{"compound": "LiTaIrIn", "space_group": "F-43m, cubic", "method": "HSE", "remark": "doubtful: it includes the strain energy of another functional's geometry", "E_form [eV/atom]": -0.56}